aqueous conversion of [Sn(C6H4O7)(H2O)]²⁻ (distorted seesaw, singlet, ligand bound by 1 alcohol O and 2 carboxyl O) to [Sn(C6H4O7)]²⁻ (trigonal pyramidal, singlet, ligand bound by 1 alcohol O and 2 carboxyl O), balanced by liquid water; ligand, in any protonation state: citrate
functional: LC-ωPBE-D3(BJ)/SMD//B3LYP-D4 with no outer waters
remark: not checked against measurements
standard Gibbs free energy change at 25 °C: 9.7 kJ mol⁻¹

aqueous conversion of [WO(C2H4NO2)(OH)2(H2O)] (distorted octahedral, doublet, ligand bound by 1 amine N and 1 carboxyl O) to [WO(C2H4NO2)(OH)2] (square pyramidal, doublet, ligand bound by 1 amine N and 1 carboxyl O), balanced by liquid water; ligand, in any protonation state: glycinate
functional: LC-ωPBE-D3(BJ)/SMD//B3LYP-D4 with no outer waters
remark: not checked against measurements
standard Gibbs free energy change at 25 °C: -5.2 kJ mol⁻¹

aqueous conversion of [B(H3SiO4)2(OH)] (trigonal planar, singlet, ligand bound by 2 O, protonated at O ×6) to [B(H3SiO4)2(OH)(H2O)] (tetrahedral, singlet, ligand bound by 2 O, protonated at O ×6), balanced by liquid water; ligand, in any protonation state: silicate
functional: PBE0-D3(BJ)/SMD//B3LYP-D4 with no outer waters
remark: not checked against measurements
standard Gibbs free energy change at 25 °C: 27.5 kJ mol⁻¹

aqueous conversion of [TiO(C2H4O2)2(H2O)3]²⁺ (distorted octahedral, singlet, ligand bound by 2 carboxyl O, protonated at carboxyl O ×2) to [Ti(C2H3O2)(C2H4O2)(OH)(H2O)3]²⁺ (pentagonal bipyramidal, singlet, ligand bound by 3 carboxyl O, protonated at carboxyl O), balanced by liquid water; ligand, in any protonation state: acetate
functional: ωB97M-V/SMD//B3LYP-D4 with no outer waters
remark: not checked against measurements
standard Gibbs free energy change at 25 °C: 7.3 kJ mol⁻¹